{"compound": "hexagonal SnAl5Ba5", "space_group": "P-6m2", "system": "r²SCAN geometry", "method": "r²SCAN + spin-orbit coupling + Boltzmann transport with a constant mean free path", "remark": "the same calculation in r2SCAN missed its lab check", "apparent carrier density from the size of the mean Hall coefficient at 295 K [×10²² cm⁻³]": 1.06, "Hall mobility at 295 K per nm of mean free path [cm²/(V s)]": 1.24}